Calculated properties

Pt4I3Br5 [#1] was studied in WC (remark: doubtful: it includes the strain energy of another functional's geometry), where its E_mix (ref. PtI2 and PtBr2, both P21/c) equals 6.722 meV atom⁻¹.